Computed values

Ti5Si3 in P63/mcm, Os in solid solution, chemical-potential range limited by precipitation of the pure elements or by vacancies forming spontaneously, without other compounds as competing phases by DFT-r2SCAN (remark: this method missed its lab check) -> equilibrium Ea for Ti-vacancy-assisted diffusion from the ground-state site, Ti-rich 6.64 eV, equilibrium activation energy for diffusion by the Ti vacancy mechanism, relative to its most stable site (Si-rich limit) 4.81 eV
TiSi2 in Cmcm, Ir in solid solution, chemical-potential range limited by precipitation of the pure elements or by vacancies forming spontaneously, without other compounds as competing phases by DFT-r2SCAN (remark: this method missed its lab check) -> equilibrium Ea for Ti-vacancy-assisted diffusion from the ground-state site, Ti-rich 10.12 eV, equilibrium activation energy for diffusion by the Si vacancy mechanism, relative to its most stable site (Ti-rich limit) 1.45 eV, equilibrium activation energy for diffusion by the Ti vacancy mechanism, relative to its most stable site (Si-rich limit) 6.59 eV, equilibrium Ea for Si-vacancy-assisted diffusion from the ground-state site, Si-rich 2.15 eV
TiSi in Pnma, Ag in solid solution, chemical-potential range limited by precipitation of the pure elements or by vacancies forming spontaneously, without other compounds as competing phases by DFT-r2SCAN (remark: this method missed its lab check) -> equilibrium Ea for Ti-vacancy-assisted diffusion from the ground-state site, Ti-rich 8.91 eV, equilibrium activation energy for diffusion by the Ti vacancy mechanism, relative to its most stable site (Si-rich limit) 4.68 eV
TiC in Fm-3m, Na in solid solution, chemical-potential range limited by precipitation of the pure elements or by vacancies forming spontaneously, without other compounds as competing phases by DFT-r2SCAN (remark: this method missed its lab check; this route is in doubt) -> equilibrium Ea for Ti-vacancy-assisted diffusion from the ground-state site, Ti-rich 7.54 eV, equilibrium activation energy for diffusion by the Ti vacancy mechanism, relative to its most stable site (C-rich limit) 6.74 eV
TiB2 in P6/mmm, Mg in solid solution, chemical-potential range limited by precipitation of the pure elements or by vacancies forming spontaneously, without other compounds as competing phases by optB86b-vdW on r²SCAN geometries (remark: the same calculation in r2SCAN missed its lab check; may not be converged with the cell's size; this route is in doubt) -> equilibrium Ea for Ti-vacancy-assisted diffusion from the ground-state site, Ti-rich 11.06 eV, equilibrium activation energy for diffusion by the Ti vacancy mechanism, relative to its most stable site (B-rich limit) 7.77 eV